GGA-PBEsol predicts that TiTaFeCo in F-43m has a length of lattice vector a of 5.967 angstrom, a density ρ of 10.74 g/cm3, an average distance from each atom to its closest neighbor of 2.584 angstrom, a shortest center-to-vertex distance in the Ti coordination polyhedron of 2.584 angstrom and a maximum distance from Ti to its first-shell neighbors of 2.584 angstrom.

HSE gives Hf2WS2Se4 in P3m1 (uniaxial strain ε = -1.2% along [1-100]) a computed band-gap energy of 0.2 eV.

GGA-PBEsol predicts that Ba2InP2 in Cmc21 (ε_biax = +1.5% in the (001) plane) has a computed band-gap energy of 0.0 eV.

GGA-PBEsol gives Sc2Co3Sn2 in R3m a volume of 16 Å^3/atom.